r²SCAN run on Sn at the Σ11 (113)[1-10] symmetric tilt grain boundary in bcc Mo, solute on the Mo site 2.3 Å away from the interface plane, boundary area of 0.99 nm² per solute atom (remark: this method missed its lab check) finished: segregation energy relative to a substitutional site in bulk Mo (negative = favorable segregation) = -0.46 eV